Calculated properties

Compound	Symmetry	Case	Theory	Result
PdAu	R-3m	+2.25% biaxial strain in the (10-10) plane	DFT (PBEsol)	mean atomic volume 16.2 Å^3/atom
HfZrO4	P-4m2	+2.4% shear strain between [001] and [110]	DFT (PBEsol)	E<sub>strain</sub> 0.587 meV per atom; shear component of the stress tensor 0.726 GPa
C15 NbCr<sub>2</sub>	-	+2.4% biaxial strain in the (001) plane	PET-OMAD-S (machine-learned potential)	E<sub>strain</sub> 6.214 meV per atom; ⟨σ<sub>∥</sub>⟩ (tension positive) 3.503 GPa
Cu<sub>3</sub>TaAs<sub>2</sub>I<sub>2</sub>	Cmm2	at 6 GPa	LDA+U	mean atomic volume 20.6 Å^3/atom